First-principles data

* Mo(110), with half a layer of O in threefold hollows (2×1), surface Mo atom (bonded to O and 10 Mo, and to N of the adsorbate; 0.9 Å below the adsorbate-free surface's top heavy atom; one of 2 alike) beside reacted Hf(NMe2)4 (split into C6H18HfN3 (on Mo and O) and C2H6N (on Mo)), coverage 0.89 per nm²: r2SCAN+rVV10 (remark: other products may be lower) bond length Mo-O 2.18 Å, shortest bond length Mo-Mo 2.56 Å, longest bond length Mo-Mo 3.35 Å, bond length Mo-N (to the adsorbate) 2.41 Å
* amorphous InGaZnO4 with a low mass density of 4.75 g cm⁻³, O atom (of a hydroxyl; neighbours In at 2.06 Å (which has 4 O), In at 2.30 Å (5 O); H at 0.968 Å; 0.97 Å from the defect) at interstitial H (charge +1; as a hydroxyl; nearest metals In at 2.6 Å, In at 2.6 Å, Zn at 3.7 Å, Zn at 3.7 Å and Zn at 3.8 Å), 1 eV broadening applied, energy calibrant: measured ZnO peak: r2SCAN with a full core hole (remark: not checked against measurements; a learned potential made the glass) peak cross-section of the O K-edge absorption (1st of 3 peaks) 1.52 Mb, peak cross-section of the O K-edge absorption (2nd of 3 peaks) 0.75 Mb, peak cross-section of the O K-edge absorption (3rd of 3 peaks) 0.53 Mb
* amorphous In-Ga-Zn oxide (In:Ga:Zn = 3:1:1), O atom (neighbours Ga at 1.85 Å (which has 3 O), In at 2.26 Å (6 O), In at 2.35 Å (6 O), In at 2.51 Å (7 O); 3.23 Å from the defect) at an O vacancy (charge +1; the missing O was bonded to 3 In and 1 Ga; nearest metals In at 1.9 Å, Ga at 2.0 Å, In at 2.7 Å, In at 2.7 Å and In at 3.6 Å): HSE06 on r2SCAN geometries (remark: not checked against measurements; a learned potential made the glass; this form is never the stable one in HSE06) isotropic ¹⁷O hyperfine coupling -23.2 MHz, principal ¹⁷O hyperfine value (smallest in size) -15.1 MHz, principal ¹⁷O hyperfine value (middle in size) -15.2 MHz, principal ¹⁷O hyperfine value (largest in size) -39.3 MHz
* Ru(0001)-(2×2) with 0.25 ML of O in hcp sites, C atom (bonded to 2 H and 2 C) of intact adsorbed (2,4-dimethylpentadienyl)(ethylcyclopentadienyl)ruthenium, adsorption density 0.99 nm⁻²: r2SCAN ΔSCF on r2SCAN+rVV10 geometries (remark: its lab check passed, but had no case like this; the hole is probably overscreened in this small cell) core-level C 1s binding energy (from the Fermi level, calibrated to one measured line) 285.32 eV
* the aqueous cleavage of the Si-N bond of Si(CH2SiH3)(OH)2-NHSiH3 (a cluster model of SiCN) by water (helped by H3PO4), 3 further explicit waters, etchant at 1 mol/L, associative path: PBE0-D3(BJ)/SMD//B3LYP-D4 (remark: this method missed its lab check; ωB97M-V's Si-N barriers are far below those from measured etch rates) Gibbs energy barrier at 25 °C (largest rise from the reactants or any minimum reached first) 43.8 kJ/mol, log10 of the Eyring rate per bond in s⁻¹ (25 °C, 1 mol/L of etchant) 5.1
* the aqueous cleavage of the Si-Ge bond of Si(GeH3)F2-GeH3 (a cluster model of SiGe) by F⁻, 3 further explicit waters, etchant at 1 mol/L, an alternative to the lowest path found, associative path: ωB97M-V/SMD//B3LYP-D4 (remark: this method missed its lab check; rough, as a constrained structure stands in for a saddle; ωB97M-V's barriers for Ge and SiGe are far above those from measured etch rates) Gibbs energy barrier at 25 °C (largest rise from the reactants or any minimum reached first) 40.1 kJ/mol
* a-In-Ga-Zn-O with an In:Ga:Zn atomic ratio of 5:1:6: DFT (r2SCAN) (remark: a learned potential made the glass; not checked against measurements) mean electron effective mass 0.204 m_e
* indium nitride, arsenic atom occupying a nitrogen lattice site (AsN), chemical potentials referenced to the elemental phases: hybrid DFT (HSE06) (remark: an unsure finite-size correction; not converged with the cell's size; not checked against measurements) formation energy with Fermi level at valence band top (charge +1) 0.77 eV
* orthorhombic AlMgSi (Pnma, orthorhombic), (111) single crystal, transport along [1-10], fully diffuse surface scattering (p = 0): r2SCAN + a Boltzmann size-effect model (remark: not checked against measurements; its bulk resistivity comes from a calculation that missed its lab check) thin-film resistivity at 295 K (5 nm thick) 63.0 μΩ cm, thin-film resistivity at 295 K (10 nm thick) 46.4 μΩ cm, thin-film resistivity at 295 K (20 nm thick) 37.3 μΩ cm
* bare W(110), tetrakis(ethylmethylamido)hafnium adsorbed on a full inhibitor layer of aniline (bound by aniline → C6H6N* + ½ H2; 2.0 per nm²), 1.48 nm² cell: optB88-vdW//r2SCAN+rVV10 (remark: not checked against measurements) molecular adsorption energy (negative if bound) -1.29 eV
* slab model of the monoclinic ZrO2 (110) surface (P21/c, free-standing, 16 cation layers), adsorbate-free: r2SCAN+rVV10 (remark: not checked against measurements) mean cation Bader charge in cation layer 1 (counted from the surface, mean of both faces) 2.59 e, mean cation Bader charge in cation layer 2 (counted from the surface, mean of both faces) 2.65 e, mean cation Bader charge in cation layer 3 (counted from the surface, mean of both faces) 2.67 e, mean cation Bader charge in cation layer 4 (counted from the surface, mean of both faces) 2.67 e, mean cation Bader charge in cation layer 5 (counted from the surface, mean of both faces) 2.67 e, mean cation Bader charge in cation layer 6 (counted from the surface, mean of both faces) 2.67 e
* wet-etch step in which H3PO4 in water breaks the Si-O bond of the SiO2 cluster model Si(OSiH3)F2-OSiH3, 1 M etchant, 3 more waters treated explicitly, associative channel: ωB97M-V/SMD//B3LYP-D4 (remark: this method missed its lab check) Gibbs energy barrier at 25 °C (largest rise from the reactants or any minimum reached first) 59.7 kJ/mol, log10 of the Eyring rate per bond in s⁻¹ (25 °C, 1 mol/L of etchant) 2.3, log10 of the second-order Eyring rate constant per bond in L mol⁻¹ s⁻¹ (25 °C, dilute limit) 2.3
* Cl-terminated Si(100)-(2×1) (one Cl per dimer atom), one impact of a neutral 35 eV Ar atom, incident along the normal, on a line that passes 1.91 Å from Si 1.2 Å below the top and 0.14 Å from Si 2.5 Å below the top, slab at 0 K, depths below the host's highest atom, negative above it: r2SCAN molecular dynamics (remark: one trajectory, not a mean) distance from the projectile to its nearest atom (at 31.4 fs) 2.71 Å, distance from the projectile to its nearest atom (at 36.5 fs) 2.33 Å, distance from the projectile to its nearest atom (at 48.7 fs) 1.49 Å, distance from the projectile to its nearest atom (at 89.1 fs) 2.86 Å, distance from the projectile to its nearest atom (at 254.7 fs) 2.47 Å, distance from the projectile to its nearest atom (at 380.7 fs) 3.01 Å
* cubic cobalt disilicide (Fm-3m, cubic), freestanding (110) thin film (t = 0.75 nm), slab of 4 atomic layers, ordered N adlayer (5 atoms/nm²) on the top surface, 300 K, transport along [001]: DFT (r2SCAN) (remark: not checked against measurements) ballistic conductance per width (Fermi level shifted by -0.2 eV) 4.57 G₀/nm, ballistic conductance per width (Fermi level shifted by -0.1 eV) 5.02 G₀/nm, ballistic conductance per width (Fermi level shifted by +0.1 eV) 4.36 G₀/nm, ballistic conductance per width (Fermi level shifted by +0.2 eV) 4.27 G₀/nm
* aqueous-phase reaction of OH⁻ with SiF3-Si(SiH3)3 (Si cluster model) that breaks the Si-Si bond, 1 M etchant, 3 more waters treated explicitly, associative channel: LC-ωPBE-D3(BJ)/SMD//B3LYP-D4 (remark: this method missed its lab check; no saddle was found, so a constrained structure stands in for it; in ωB97M-V/SMD it lies below a neighboring minimum, so is no barrier from that side) Gibbs energy of the first transition state relative to the separated reactants (Si-O forms and H transfer, 25 °C) 37.9 kJ/mol
* tBuNH2 adsorbed on hydroxylated anatase TiO2(001), with 4.7 terminal OH per nm², molecular adsorption, coverage 0.78 nm⁻²: r2SCAN+rVV10 (remark: the real surface's reconstruction is left out; at best metastable, as a reacted form is lower in r2SCAN+rVV10) deformation energy of the surface 0.54 eV, deformation energy of the adsorbate 0.05 eV, interaction energy of the deformed adsorbate and surface -1.77 eV, nonlocal dispersion term of the adsorption energy -0.37 eV
* Pca2₁ ZrO2 with 3.12% Ge on the cation sites, zero pressure, one Zr31GeO64 SQS: DFT (LDA) (remark: not checked against measurements) Hill bulk modulus 218 GPa, Hill shear modulus 105 GPa
* ScAl (Pm-3m), F migration by the interstitial mechanism, under 1 bar each of HF and H2, as if the solution stayed dilute and no compound formed: RPBE + harmonic transition-state theory on rescaled r2SCAN geometries and vibrations (remark: not checked against measurements) log10 of the permeability in atoms/(m s) (100 °C) 4.7, log10 of the permeability in atoms/(m s) (400 °C) 10.7, log10 of the permeability in atoms/(m s) (800 °C) 13.5
* an adlayer of Al(CH3) on Al/Rh-terminated RhAl(110), 1.01 nm² cell: rev-vdW-DF2 work function (8.9 per nm²) 3.90 eV, mean Bader charge per adsorbate (8.9 per nm²) 0.93 e
* amorphous indium gallium zinc oxide with an atomic ratio of In:Ga:Zn = 3:1:2, In atom (neighbours O at 2.07, 2.12, 2.15, 2.23 and 2.28 Å; nearest metal In at 3.28 Å; 3.01 Å from the defect) at an O vacancy (charge +2; the missing O was bonded to 3 In and 1 Zn; nearest metals Zn at 1.9 Å, In at 1.9 Å, In at 2.6 Å, In at 2.9 Å and In at 3.0 Å): HSE06 ΔSCF on r2SCAN geometries (remark: not checked against measurements; a learned potential made the glass; without the cell's charged background, about 0.2 eV higher per unit of positive charge) core-level In 3d binding-energy shift (relative to its element's mean in the defect-free film) 0.51 eV
* Al/Ni-terminated NiAl(110) with adsorbed CH3C(C)CH2: r2SCAN+rVV10//rev-vdW-DF2 (remark: the same calculation in rev-vdW-DF2 missed its lab check) formation energy (against CH4(g) and H2(g)) 4.63 eV
* alpha-Al2O3 (R-3c), Mn on Al's site, charge -1, 5 unpaired electrons, no free-carrier scattering, 1e20 defects/cm³, averaged over directions: r2SCAN + T-matrix and Boltzmann transport (remark: this method missed its lab check on dopants that give free carriers; leaves out scattering by the defect's spin or reorientation) lattice thermal conductivity at 300 K (with only the defect's mass change) 36.6 W/(m K)
* isolated neutral I–Pt atom pair, lowest electronic state found, relative to the separated-atom limit: scalar-relativistic MP2 (remark: not checked against measurements; lacks spin-orbit coupling, which matters here) interaction energy (1.2 Å apart) 137.7 eV, interaction energy (1.3 Å apart) 87.43 eV, interaction energy (1.4 Å apart) 54.66 eV, interaction energy (1.5 Å apart) 33.53 eV, interaction energy (1.6 Å apart) 19.83 eV, interaction energy (1.8 Å apart) 5.226 eV
* the aqueous cleavage of the B-O bond of B(OH)2-OB(OH)2 (a cluster model of B2O3) by OH⁻, 3 further explicit waters, etchant at 1 mol/L, an alternative to the lowest path found, associative path: DLPNO-CCSD(T)/CBS//B3LYP-D4 plus ωB97M-V/SMD solvation (remark: this method missed its lab check) Gibbs energy barrier at 25 °C (largest rise from the reactants or any minimum reached first) 46.3 kJ/mol
* aqueous cleavage of the Si-N bond of SiF3-N(SiH3)2 (a cluster model of silicon nitride) by NH2OH (by its O), 3 extra explicit H2O, [etchant] = 1 M, associative alternative to the lowest pathway found: PBE0-D3(BJ)/SMD//B3LYP-D4 (remark: this method missed its lab check; ωB97M-V's Si-N barriers are far below those from measured etch rates) Gibbs energy barrier at 25 °C (largest rise from the reactants or any minimum reached first) 62.4 kJ/mol
* amorphous indium gallium zinc oxide with an atomic ratio of In:Ga:Zn = 3:2:1, O atom (bonded to 2 In and 1 Ga at 1.87 to 2.21 Å), defect-free, melt-quenched sample 2: LAK on r2SCAN geometries (remark: such values missed their lab check; a learned potential made the glass) quadrupole coupling C_Q of ¹⁷O 3.62 MHz
* amorphous oxide of In and Ga in the atomic ratio 1:1, O atom (bonded to 2 In and 1 Ga; 2.67 Å from the defect) at interstitial H (charge -1; as a hydroxyl; nearest metals In at 2.4 Å, Ga at 2.5 Å, In at 2.5 Å, In at 2.7 Å and Ga at 3.0 Å): LAK on r2SCAN geometries (remark: such values missed their lab check; a learned potential made the glass; metals trap two of the electrons, and in HSE06 such forms are almost never as stable as charge +1; includes a lasting rearrangement of the glass) quadrupole coupling C_Q of ¹⁷O 4.13 MHz
* tetragonal SnSrP (P4/nmm, tetragonal), DFT-r2SCAN optimised crystal structure: PBEsol + Boltzmann transport with a constant relaxation time (remark: the same calculation in r2SCAN missed its lab check on Hall coefficients for a constant mean free path; without dispersion, so weakly bound layers or chains may lie too far apart; so anisotropic that a polycrystal's value can lie far from the mean) ordinary weak-field Hall coefficient at 295 K (negative if electron-like) (field along a) -6.61 ×10⁻¹⁰ m³/C, ordinary weak-field Hall coefficient at 295 K (negative if electron-like) (field along c) -2.89 ×10⁻¹⁰ m³/C, ordinary weak-field Hall coefficient at 295 K (negative if electron-like) (averaged over directions) -5.37 ×10⁻¹⁰ m³/C
* β-silicon nitride, gold atom occupying a silicon lattice site (AuSi), spin magnetic moments of 1 and 0 μB in charge states -2 and -3, respectively: hybrid DFT (HSE06) mass-weighted displacement ΔQ between the charge states (-2/-3) 6.57 amu^½ Å, largest displacement of an atom between the charge states (-2/-3) 0.43 Å
* solid W(C3H5N)(MeCN)Cl4 (C3H5N has SMILES C=CC[N-2]), molecular crystal, space group P21, 2 formula units per primitive cell, an ordered model of a disordered crystal: PBE0-D4//rev-vdW-DF2 (remark: the same calculation in rev-vdW-DF2 missed its lab check on differences between like compounds; melting and decomposition are ignored; this method overstates metal-organics' vapor pressures, on average over tenfold; a free molecule has an imaginary mode) log10 of the vapor pressure in Pa (25 °C) -5.4, log10 of the vapor pressure in Pa (125 °C) 0.4, log10 of the vapor pressure in Pa (175 °C) 2.3, log10 of the vapor pressure in Pa (225 °C) 3.9, sublimation temperature at a vapor pressure of 1 Torr 442 K
* gas-phase reaction AlH2(NHtBu) → AlH2 + NHtBu: a collision-limit estimate on CCSD(T)//PBE0-D3(BJ) (remark: not checked against measurements) log10 of an upper bound on the high-pressure rate constant in s⁻¹ (200 °C) -28.3, log10 of an upper bound on the high-pressure rate constant in s⁻¹ (300 °C) -20.0, log10 of an upper bound on the high-pressure rate constant in s⁻¹ (400 °C) -14.2
* hexagonal PtLuP (P-6m2, hexagonal): RPBE + Boltzmann transport with electron-phonon scattering (remark: the same calculation in r2SCAN missed its lab check; the lattice has imaginary phonons at 295 K in one or more functionals) phonon-limited resistivity at 295 K (along a) 36.1 μΩ cm, phonon-limited resistivity at 295 K (along c) 30.3 μΩ cm, phonon-limited resistivity at 295 K (from the conductivity's mean over directions) 34.0 μΩ cm, electron mean free path at 295 K, as ρλ over the phonon-limited resistivity 4.94 nm